Calculations on the bond scission of adsorbed SiCl3OCH3 that gives CH3O* and SiCl3* on the Si-terminated (10-12) surface of TaSi2 with optB88-vdW//rev-vdW-DF2 (remark: not checked against measurements) yield a surface reaction energy ΔE, each adsorbate in its own cell of -0.69 eV.
With ωB97M-V//PBE0-D3(BJ), we obtain for the gas-phase reaction W(NEtMe)5 → W(NEtMe)4 + NEtMe (remark: not checked against measurements) a BDE at 298 K of 185.3 kJ/mol, a Gibbs energy change on reaction at 298 K and 1 bar of 117 kJ/mol, a Gibbs energy change on reaction at 500 K and 1 bar of 73 kJ/mol and a Gibbs energy change on reaction at 700 K and 1 bar of 31 kJ/mol.
With PBE0-D3(BJ)//ωB97X-D3(BJ), we obtain for the gas-phase dissociative ionization e⁻ + SnH3(tBu) → SnH3 + tBu⁺ + 2 e⁻ (remark: not checked against measurements) a thermochemical threshold Eth(0 K) of 9.08 eV.
With B2GP-PLYP-D3(BJ)//ωB97X-D3(BJ), we obtain for dissociative attachment (e + SbI → Sb⁻ + I, gas phase) (remark: not checked against measurements) a thermochemical threshold Eth(0 K) of 1.12 eV.
Calculations on a freestanding (100)-oriented tetragonal ZrO2 (P42/nmc) thin film with a thickness of 7 cation layers (indices based on a 3.6 × 3.6 × 5.2 Å unit cell, bare surfaces) with r2SCAN+rVV10 (remark: not checked against measurements) yield a diagonal component of the surface stress tensor along the 5.20 Å cell edge (tension positive) of -1.83 N/m, an in-plane surface stress normal to the 5.20 Å lattice vector (positive = tensile) of 6.80 N/m and an absolute in-plane shear surface stress parallel to the 5.20 Å cell edge of 0.04 N/m.
With ωB97M-V//ωB97X-D3(BJ), we obtain for the gas-phase dissociation Pt(O2CH)2⁻ (rearranged) → Pt(O2CH)⁻ (rearranged) + O2CH (remark: not checked against measurements) an E_diss at 0 K of 4.48 eV.
Calculations on the gas-phase dissociation Ga(acac)3 → Ga(acac)2 + acac (acac: acetylacetonato) with PBE0-D3(BJ)//ωB97X-D3(BJ) (remark: not checked against measurements) yield a bond dissociation energy D_0 of 3.99 eV.
With transition-state theory on RPBE with PBEsol's prefactor, we obtain for a single Mo atom adsorbed on Rh(110) (remark: the same calculation in r2SCAN+rVV10 missed its lab check on barriers; the adatom is metastable, as it's lower once it enters or rearranges the surface) a per-path rate constant for hopping in the lowest-barrier direction at 25 °C of 1.6e+06 s⁻¹, a per-path rate constant for hopping in the lowest-barrier direction at 100 °C of 2.7e+07 s⁻¹, a per-path rate constant for hopping in the lowest-barrier direction at 250 °C of 6.8e+08 s⁻¹ and a per-path rate constant for hopping in the lowest-barrier direction at 400 °C of 4e+09 s⁻¹.
Calculations on the band of the Si-H stretch of SiH bonded to three C (the higher in wavenumber of 2 such; 2 modes per cell) at the reacting site before the step SiH4(g) → SiH3* + H* (at two bonded surface atoms (bare Si and bare C)) on otherwise H-covered 4H-SiC(11-20) (1.1 nm² cell) with DFT (PBEsol) (remark: not checked against measurements; rough, from few k-points) yield an IR intensity per cell summed over both in-plane directions of 140 km/mol.
Calculations on the reaction Si-CH3 + HCl → Si-Cl + CH4 of one molecule with one Si-CH3 bond in porous OSG (SiCOH) with CH3/Si = 2/3 (Si27C18O45H54 cell) (at one 1.84 Å bond picked for a low transition state, with the attacked Si bonded to O at 1.61, O at 1.63, O at 1.63 and C at 1.84 Å, and the leaving C to 3 H and 1 Si at angles of 111°, 111° and 112° to the bond) with r2SCAN on r2SCAN+rVV10 geometries (remark: barely checked against measurements; the glass is a bond-switching model; probably about 0.2 eV too low, to judge by coupled cluster on molecules) yield a TS energy (relative to the isolated molecule and bare glass) of 1.60 eV and an activation barrier ΔE‡ referenced to the molecule's most stable precursor state at the bond of 1.85 eV.
Calculations on N on O's site in rutile GeO2 [P42/mnm] with HSE06 hybrid DFT (remark: not checked against measurements) yield a PL band width W(300 K) for hole capture by the -1 state of 0.73 eV.
Calculations on a Mo atom (bonded to O and 4 Cl) of gaseous tetrachlorooxomolybdenum (MoOCl4) (isolated, in vacuum) with r2SCAN+rVV10 yield a length of the Mo–O bond of 1.65 Å and a length of the Mo–Cl bond of 2.29 Å.
Calculations on gaseous ZrF2(NH2) (name: amidodifluorozirconium) with binary-encounter-Bethe (BEB) theory on Hartree-Fock orbitals with an ωB97M-V threshold (remark: not checked against measurements; Hartree-Fock's electronic state may differ from DFT's) yield an electron-impact total ionization cross section (TICS) at 50 eV of 7.37 Å², an electron-impact total ionization cross section (TICS) at 70 eV of 8.19 Å², an electron-impact total ionization cross section (TICS) at 100 eV of 8.38 Å², an electron-impact total ionization cross section (TICS) at 200 eV of 7.21 Å², an electron-impact total ionization cross section (TICS) at 500 eV of 4.54 Å² and an electron-impact total ionization cross section (TICS) at 1000 eV of 2.84 Å².
With LAK + Boltzmann transport, we obtain for L12 Al3Lu(111) with a flat, clean surface (surface cell area 120 Å²) (remark: the same calculation in r2SCAN missed its lab check on pure metals) a complement of the specularity parameter, 1 - p (0 for specular scattering) of 0.643, a surface-scattering contribution to the resistivity–thickness product per surface, thick-film limit of 14.22 μΩ cm nm, a fraction of drift momentum lost in electron scattering, 1 - p, before relaxation (0 if specular) of 0.665 and a surface-scattering contribution to the resistivity–thickness product per surface, thick-film limit, for fully diffuse scattering (p = 0) of 22.10 μΩ cm nm.
Calculations on SiBr3CH3(a) → SiBr2CH3(a) + Br(a) on the Si-terminated (112) face of the tetragonal polymorph of MoSi2 with RPBE//rev-vdW-DF2 yield a transition-state energy relative to the gas-phase reactant of 1.07 eV.
With HSE06 on r2SCAN geometries, we obtain for an O atom (bonded to 3 In and 1 Ga; to 4 In without the defect; 3.76 Å from the defect) at an O vacancy (charge +2; the missing O was bonded to 3 In and 1 Ga; nearest metals Ga at 1.9 Å, In at 2.3 Å, In at 2.5 Å, In at 2.5 Å and In at 3.4 Å) in amorphous In-Ga oxide (In:Ga = 3:1) (remark: such values missed their lab check; a learned potential made the glass; includes a lasting rearrangement of the glass) a C_Q(¹⁷O) of 3.80 MHz.
With r2SCAN ΔSCF on r2SCAN+rVV10 geometries, we obtain for an O atom (bonded to Mo, and to 2 Cu of the surface) of intact adsorbed MoO2Cl2 on Cu(111) (clean surface) (1.14 nm⁻² coverage) (remark: not checked against measurements; partly dissociated, with a bond stretched by over 18%; at best metastable, as a reacted form is lower) a ΔBE(O 1s) vs. O bonded to Mo in MoO2Cl2(g) (adsorbate-free surface work function Φ added) of -3.36 eV, an O 1s XPS shift due to initial-state effects, relative to Mo-bound O in MoO2Cl2 vapor, after adding the work function of the surface without adsorbate of -0.18 eV and a final-state contribution to the O 1s core-level shift relative to O bonded to Mo in gas-phase MoO2Cl2, with the work function of the adsorbate-free surface added of -3.18 eV.
Calculations on CH2NH adsorbed on the Al-terminated θ-CuAl2(001) surface with detailed balance with unit sticking on optB88-vdW//rev-vdW-DF2 (remark: the same calculation in rev-vdW-DF2 missed its lab check on binding energies) yield a desorption rate constant at 200 °C, log10(k/s⁻¹) of -8.9, a desorption rate constant at 300 °C, log10(k/s⁻¹) of -4.2 and a desorption rate constant at 400 °C, log10(k/s⁻¹) of -1.0.
With r2SCAN meta-GGA, we obtain for W at the (20-21)[1-210] symmetric tilt grain boundary in hcp Ru (substituting for Ru, 4.18 solute atoms per nm²) a nearest-neighbor W-Ru distance (shortest) of 2.69 Å, a minimum W-W distance of 2.70 Å, a Bader charge of the W solute of 0.71 e and a solute-induced expansion normal to the boundary (relative to the clean boundary) of 0.04 Å.
Calculations on the gas-phase dissociative ionization e⁻ + ZrCpMe3 → ZrCpMe2 + CH3⁺ + 2 e⁻ with r2SCAN-D4//ωB97X-D3(BJ) (remark: not checked against measurements) yield a thermochemical threshold Eth(0 K) of 13.04 eV.
Calculations on ScPdGe [P-62m] (r2SCAN structure) with LAK yield a vF (Fermi-surface average) of 4.28 ×10⁵ m/s.
With rev-vdW-DF2//r2SCAN+rVV10, we obtain for the reaction NH2* + H* → NH* + H2(g) (elimination from an adsorbed fragment; the group's H leaves with the other site's H) at two neighbouring top atoms (In-NH2 and In-H) on InN(0001) surface with spectator H adatoms away from the reaction site (H adatoms at 0.75 per surface atom, 1.30 nm² cell) (remark: not checked against measurements; the surface rearranged as it relaxed) a reaction energy to the separated products of 1.08 eV, a reaction energy ΔE before by-product desorption, products adsorbed of 1.00 eV and an energy needed to release the adsorbed product into the gas phase of 0.08 eV.
With DFT (PBEsol), we obtain for wurtzite ZnO containing 50 at.% beryllium relative to total cations (no applied stress, one SQS realization with cell contents Zn24Be24O48) (remark: not checked against measurements) a clamped static relative permittivity perpendicular to the c axis of 9.18 and an ε33^S (static) of 9.78.
Calculations on Pt(MeCp)(CH3)3 adsorbed on Si-terminated PtSi(011) (axes b < a < c) with rev-vdW-DF2 yield a change in zero-point energy upon adsorption of 0.02 eV, a Bader charge on the adsorbate (net) of 0.04 e, a ΔWF on adsorption, 1.58 nm² per adsorbate of -1.12 eV and an upper end of the adsorbate's harmonic vibrational spectrum of 3139 1/cm.
Calculations on the C_i-Ge_Si complex in diamond cubic elemental silicon [Fd-3m] (charge -1, spin 1/2, about Cs symmetry, nucleus: Si with 1 C at 1.76 Å and 2 Si at 2.28 Å, with the most spin) with PBEsol on HSE06 geometries (remark: the isotropic part lacks core polarization) yield an isotropic hyperfine interaction with the ²⁹Si nucleus of -81.9 MHz and an anisotropic ²⁹Si hyperfine constant b (A∥ = a + 2b) of -30.2 MHz.
With DFT (PBEsol), we obtain for the antipolar Pbca phase of Hf0.5Zr0.5O2 with 6.25% of the cations replaced by Y, another 6.25% by Sc and 3.12% of the O atoms removed for charge compensation (no applied stress, one SQS realization with cell contents Hf14Zr14Y2Sc2O62) (remark: not checked against measurements) a calculated VBM–CBM gap (counting any defect levels) of 3.71 eV.
Calculations on the polar Pca2₁ phase of HfO2 with 3.12 cat.% Ce (stress-free, single Hf31CeO64 special quasirandom structure, lowest-barrier path found without constraints for polarization reversal in 32 formula units) with r2SCAN+rVV10 (remark: not checked against measurements) yield a switching barrier Eb of 61.5 meV per formula unit.
With r2SCAN meta-GGA, we obtain for the point defect Rh_Ga in CuAu-ordered Ga0.5Al0.5As (ordered alloy) (remark: the spin is unsure) an unpaired electron number in the q = +2 state of 0.0, an unpaired electron number in the q = +1 state of 1, an unpaired electron number in the q = -2 state of 2, a local magnetic moment on the Rh atom in charge state +1, within its PAW sphere of 0.44 μB and a local magnetic moment on the Rh atom in charge state -2, within its PAW sphere of 1.05 μB.
With PW6B95-D3(BJ)//ωB97X-D3(BJ) (ωB97X-V for some structures), we obtain for the gas-phase oxidative addition MoCp(CO)(NO) + CH3CH2I → Mo(C2H5)CpI(CO)(NO) (remark: the same calculation in ωB97M-V missed its lab check on transition metals' reaction enthalpies) a molar reaction enthalpy ΔrH at T = 298 K of -159.4 kJ/mol.
With r2SCAN with spin–orbit coupling + Boltzmann transport with a constant relaxation time, we obtain for Sn2PdCa [Cmcm] (r2SCAN cell and atomic positions, with b > c > a) (remark: the same calculation in r2SCAN missed its lab check on Hall coefficients for a constant mean free path; a component's sign depends on the scattering that is assumed) a normal Hall coefficient at 295 K (low field along a, negative for n-type conduction) of 2.25 ×10⁻¹⁰ m³/C, a normal Hall coefficient at 295 K (low field along b, negative for n-type conduction) of 3.98 ×10⁻¹⁰ m³/C, a low-field ordinary Hall coeff. (295 K, B ∥ c, n-type negative) of 4.67 ×10⁻¹⁰ m³/C and a direction-averaged ordinary low-field Hall coefficient RH at 295 K (negative for electrons) of 3.63 ×10⁻¹⁰ m³/C.
With B3LYP-D4/C-PCM, we obtain for the aqueous cleavage of the Si-O bond of Si(OH)2F-OSiH3 (a cluster model of SiO2) by OH⁻ (1 further explicit water, etchant at 1 mol/L, associative path) (remark: this method missed its lab check; with so few waters the separated reactants lie too high, so the etchant seems too reactive) a Gibbs free energy increase at 25 °C between the two points that define the ωB97M-V barrier of 61.4 kJ/mol.
With LAK on r2SCAN geometries, we obtain for an O atom (bonded to 3 Ga; 2.99 Å from the defect) at an O vacancy (charge 0; the missing O was bonded to 3 Ga; nearest metals Ga at 1.3 Å, Ga at 1.7 Å, Ga at 2.4 Å, Ga at 3.3 Å and Ga at 3.7 Å) in amorphous Ga2O3 (remark: such values missed their lab check; a learned potential made the glass) a C_Q(¹⁷O) of 4.21 MHz.